{"formula": "Ru2CuNiAl4", "sg": "P4mm, tetragonal", "xc": "HISS+SOC", "cell volume per atom [Å³/atom]": 12.7}
{"formula": "Ta3NbSi2", "sg": "Cmcm", "xc": "PET-OMAD-S (machine-learned potential)", "cell volume per atom [Å³/atom]": 15.9}
{"formula": "tungsten bronze K2LaNb5O15", "case": "under biaxial strain of -2.4% in the (001) plane", "xc": "r2SCAN meta-GGA", "cell volume per atom [Å³/atom]": 13.1}
{"formula": "BeMnS2", "sg": "I-42d, tetragonal", "xc": "DFT (PBEsol)", "cell volume per atom [Å³/atom]": 16.6}